First-principles data

Q: What does PBEsol give for Ga(Fe) in cubic FeBaO3 (No. 221) (1 in 7)?
A: The substitution energy is -0.64 eV.

Q: What does HSE06 give for P(S) in a sheet of MoSSe (1 in 12) (remark: doubtful)?
A: The ionization potential (IP) is 6.34 eV.

Task: estimate the r2SCAN+D3(BJ) result for N(O) (next to 1 V) in V3TaO10 (No. 115) (5% N).
Answer: length of lattice vector a 6.594 Å, cell parameter along the c axis 4.095 Å, average distance from the dopant site to its nearest neighbor 1.684 Å and lattice volume change on a per-atom basis -2.035 %

Q: What does HSE06 give for the (110) Zn4Ag surface (No. 87) (13.0 Å film)?
A: The work function is 4.08 eV.

Q: What does HSE06 give for a thin (110)-oriented layer of Al2Pd (about 15 Å thick, with Si for the outermost Al)?
A: The work function is 4.88 eV.

Q: What does HISS give for the (100) surface of ScZn2Ga2 (I4/mmm) (7.8 Å film)?
A: The work function is 4.33 eV.

Q: What does PBEsol+DMFT give for FeCo3Ge (Cmcm)?
A: The calculated band gap Eg is 0.00 eV.

Task: estimate the r2SCAN result for Tl3Sb2AsTe6 (No. 12).
Answer: average distance between As and its 6 nearest neighbours 2.946 Å and average distance between Sb and its 6 nearest neighbours 3.091 Å

Q: What does r2SCAN+D3(BJ) give for Al(Ga) (site 3 of 7) in Ga7InTe3Se5 (No. 156) (1 in 21)?
A: The substitution energy is -0.06 eV.

Task: estimate the r2SCAN result for Nb substituting for Ge (site 2 of 2) in Ge3N4 (P31c) (1 in 12).
Answer: substitution energy -0.20 eV

Task: estimate the LDA (VWN) result for SbTeCl (P3m1).
Answer: hole effective mass (harmonic mean over directions) 0.858 m_0

Task: estimate the PBEsol result for In substituting for Zn (site 4 of 5) in Mg3Zn5S5Se3 (Pm) (1 in 10).
Answer: substitution energy 1.59 eV